Calculated properties

PBEsol run on Ca1 Cu2 In1 (space group Pmma, orthorhombic) finished: energy of formation = -0.25 eV/atom
r²SCAN-L run on La1 Pb3 Rh1 (space group I4mm, tetragonal) finished: energy of formation = -0.37 eV/atom